{"formula": "chalcopyrite copper gallium selenide", "case": "Ga_Cu^× defect, simulation box of 32 atoms", "xc": "DFT (PBEsol)", "average displacement of first-nearest-neighbor atoms away from the defect site [Å]": 0.122, "maximum host-atom displacement [Å]": 0.124}
{"formula": "Pb7S5Te2", "sg": "#2", "case": "V_Pb^× defect (next to 6 S), simulation box of 28 atoms", "xc": "DFT (PBEsol)", "average displacement of first-nearest-neighbor atoms away from the defect site [Å]": 0.137, "maximum host-atom displacement [Å]": 0.171}